| Formula | Space group | Case | Functional | Remark | Result |
|---|---|---|---|---|---|
| cubic AlCoMn2 | F-43m | cadmium at the manganese position (next to 4 Co and 4 Mn), 1 in 16 | PBEsol+DMFT | - | maximum PM-phase persistent d-shell moment 3.273 Bohr magnetons; max. d-shell μ_inst 3.497 Bohr magnetons |
| tetragonal CoCu2Pt | I4/mmm | (100)-oriented surface, 3.6 Å film | AM05 | - | magnetic moment 0.60 μB/atom |
| NiIn3 | P42/mnm | - | DFT-PBEsol | - | cell volume per atom 20.7 A^3/atom |
| hexagonal Br3FrMn | P6_3/mmc | (10-10)-oriented surface, 19.8 Å film | DFT-r2SCAN | not the ground state | largest atomic spin magnetic moment 4.602 Bohr magnetons |
| tetragonal B2IrLa2N2Rh | P-4m2 | (001)-oriented surface, 7.5 Å film | DFT-HSE06 | - | computed Eg 0.00 eV |
| Ta3Mo2Fe | P4/mmm | (110) surface, 8.9 Å film | DFT-HSE06 | - | computed Eg 0.00 eV |
| trigonal HfMg2Pt3 | P-3m1 | (10-10)-oriented surface, 3.9 Å film | rev-vdW-DF2 | doubtful | N(E) within ~0.2 eV of EF 0.261 states/eV per atom |
| tetragonal AgLa4Mg3 | P4/mmm | - | DFT-r2SCAN | - | N(E) within ~0.4 eV of EF 0.988 states/eV per atom |
| rhombohedral O3OsTl | R-3 | (10-11)-oriented surface, 9.0 Å film | DFT-PBEsol | - | ionisation energy 3.78 eV |
| monoclinic Ca2CrNbO6 | P2_1/c | neutral antisite niobium on the calcium sublattice, 40-atom cell | r²SCAN+rVV10 | not the ground state | total spin magnetic moment of the cell 13 Bohr magnetons; largest atomic spin magnetic moment 2.509 Bohr magnetons |
| D022 HfGa3 | I4/mmm | Sn substituting for Ga (site 2 of 2), 1 in 27 | r²SCAN+SOC | doubtful: it includes the strain energy of another functional's geometry | substitutional energy 0.40 eV |
| chalcopyrite BCuS2 | - | molybdenum at the copper position, 1 in 10 | DFT (LDA) | doubtful: it includes the strain energy of another functional's geometry | substitutional energy 3.53 eV |